First-principles data

PBEsol at r²SCAN's lattice predicts that Ga on Ge's site next to Si on Ge's site in rutile GeO2 (P42/mnm) (charge -1, C2v symmetry) has an average distance between the defect Si atom and 4 neighboring O atoms of 1.780 Å.

r2SCAN meta-GGA gives Si on Ga's site next to Zn on Ga's site in beta-Ga2O3 (C2/m) (charge +1, at a 4-fold site of Ga, C1 symmetry) an average distance between the defect Si atom and 4 neighboring O atoms of 1.650 Å and a total spin magnetic moment of 1 Bohr magnetons.